Simulation summary

Task: estimate the DFT (r2SCAN) result for the vacancy–C complex (Vac$_{\mathrm{P}}$–C$_{\mathrm{P}}$) in zinc blende indium monophosphide (F$\bar{4}$3m, #216) (charge 0, C1 symmetry, local vibrational mode: the 3rd highest of 3, mainly a stretch of In-C).
Answer: share of the mode's kinetic energy (on the defect's C) 0.95, share of the mode's kinetic energy (on an In 2.27 Å from the defect's C) 0.03 and angle of the motion from a ⟨111⟩ direction (for the defect's C) 13 degrees

Task: estimate the DFT (r2SCAN) result for Bi on Ge's site next to C on Ge's site in diamond-cubic Ge (Fd-3m) (at the measured lattice, charge +1, C3v symmetry, local vibrational mode: the 2nd highest of 2) (remark: less sure, as it changed much with one k-point).
Answer: share of the mode's kinetic energy (on the defect's C) 0.95 and angle of the motion from a ⟨111⟩ direction (for the defect's C) 0 degrees

Task: estimate the DFT (r2SCAN) result for the S–Mn complex (S$_{\mathrm{N}}$–Mn$_{\mathrm{Ga}}$) in hexagonal gallium mononitride (charge 0, Cs symmetry, local vibrational mode: the 3rd highest of 3, mainly a stretch of Mn-S, in a phonon gap).
Answer: share of the mode's kinetic energy (on the defect's S) 0.72, share of the mode's kinetic energy (on a Mn 2.31 Å from the defect's S) 0.14, share of the mode's kinetic energy (on a Ga 2.24 Å from the defect's S) 0.05, share of the mode's kinetic energy (on a Ga 2.23 Å from the defect's S, the higher in share of 2 such) 0.03, share of the mode's kinetic energy (on a Ga 2.23 Å from the defect's S, the lower in share of 2 such) 0.03 and angle of the motion from the c axis (for the defect's S) 64 degrees

Q: What does DFT (r2SCAN) give for the N–Al complex (N$_{\mathrm{O}}$–Al$_{\mathrm{La}}$) in hexagonal lanthanum sesquioxide (charge +2, at a 4-fold site of O, C1 symmetry, local vibrational mode: the 3rd highest of 5, mainly a stretch of O-Al)?
A: The share of the mode's kinetic energy (on an O 1.79 Å from the defect's Al) is 0.54, the share of the mode's kinetic energy (on an O 1.78 Å from the defect's Al, the higher in share of 2 such) is 0.17, the share of the mode's kinetic energy (on the defect's Al) is 0.16 and the share of the mode's kinetic energy (on an O 1.78 Å from the defect's Al, the lower in share of 2 such) is 0.10.

Q: What does DFT (r2SCAN) give for Al on Ge's site next to P on Ge's site in α-quartz GeO2 (P3121) (charge 0, C1 symmetry, local vibrational mode: the 10th highest of 12, in a phonon gap)?
A: The share of the mode's kinetic energy (on a nearby Ge, the lower in share of 2 such) is 0.06, the share of the mode's kinetic energy (on an O 1.73 Å from the defect's Al, the higher in share of 2 such) is 0.06, the share of the mode's kinetic energy (on the defect's Al) is 0.04 and the share of the mode's kinetic energy (on an O 1.73 Å from the defect's Al, the lower in share of 2 such) is 0.02.

Q: What does DFT (r2SCAN) give for the H–vacancy complex (H$_{\mathrm{i}}$–Vac$_{\mathrm{Ga}}$) in cubic gallium monoarsenide (charge -2, C3v symmetry, local vibrational mode: the highest of 2, mainly a stretch of As-H)?
A: The share of the mode's kinetic energy (on the defect's H) is 0.99 and the angle of the motion from a ⟨111⟩ direction (for the defect's H) is 0 degrees.

Task: estimate the DFT (r2SCAN) result for a S-on-Si substitution in 4H-carborundum (4H polytype, charge +2, C3v symmetry, local vibrational mode: the highest of 3, mostly of atoms other than the defect's S, in a phonon gap).
Answer: share of the mode's kinetic energy (on a C 1.80 Å from the defect's S, the highest in share of 4 such) 0.39, share of the mode's kinetic energy (on a C 1.80 Å from the defect's S, the 2nd highest in share of 4 such) 0.11, share of the mode's kinetic energy (on a C 1.80 Å from the defect's S, the 3rd highest in share of 4 such) 0.08 and share of the mode's kinetic energy (on a C 1.80 Å from the defect's S, the 4th highest in share of 4 such) 0.06

Q: What does DFT (r2SCAN) give for the N–Ge complex (N$_{\mathrm{O}}$–Ge$_{\mathrm{Y}}$) in bixbyite yttrium sesquioxide (charge +3, C1 symmetry, local vibrational mode: the highest of 2, mainly a stretch of O-N)?
A: The share of the mode's kinetic energy (on the defect's N) is 0.52, the share of the mode's kinetic energy (on an O 1.37 Å from the defect's N) is 0.48 and the angle of the motion from a ⟨111⟩ direction (for the defect's N) is 13 degrees.

Q: What does DFT (r2SCAN) give for the O–Sb complex (O$_{\mathrm{i}}$–Sb$_{\mathrm{Si}}$) in zinc blende SiGe (an ordered alloy, charge -1, Cs symmetry, local vibrational mode: the 4th highest of 8, mostly of atoms other than the defect's O)?
A: The share of the mode's kinetic energy (on a Si 1.75 Å from the defect's O, the higher in share of 2 such) is 0.25, the share of the mode's kinetic energy (on a Si 1.75 Å from the defect's O, the lower in share of 2 such) is 0.24, the share of the mode's kinetic energy (on a nearby Si) is 0.09, the share of the mode's kinetic energy (on a nearby Ge) is 0.06 and the share of the mode's kinetic energy (on the defect's O) is 0.03.

Task: estimate the DFT (r2SCAN) result for the N–Cl complex (N$_{\mathrm{S}}$–Cl$_{\mathrm{S}}$) in molybdenite (moly disulfide) (P6$_3$/mmc, #194) (2H polytype, at the measured lattice, charge -1, Cs symmetry, local vibrational mode: the 2nd highest of 4).
Answer: share of the mode's kinetic energy (on the defect's N) 0.92, share of the mode's kinetic energy (on a Mo 2.00 Å from the defect's N, the higher in share of 2 such) 0.03, share of the mode's kinetic energy (on a Mo 2.00 Å from the defect's N, the lower in share of 2 such) 0.02 and angle of the motion from the c axis (for the defect's N) 88 degrees

Q: What does DFT (r2SCAN) give for the Li–Be complex (Li$_{\mathrm{i}}$–Be$_{\mathrm{Ga}}$) in monoclinic gallium sesquioxide (charge 0, at a 4-fold site of Ga, Cs symmetry, local vibrational mode: the 2nd highest of 2, shared by the defect's Li and Be)?
A: The share of the mode's kinetic energy (on the defect's Be) is 0.50, the share of the mode's kinetic energy (on the defect's Li) is 0.23, the share of the mode's kinetic energy (on an O 1.59 Å from the defect's Be) is 0.08, the share of the mode's kinetic energy (on an O 1.55 Å from the defect's Be, the higher in share of 2 such) is 0.05 and the share of the mode's kinetic energy (on an O 1.55 Å from the defect's Be, the lower in share of 2 such) is 0.05.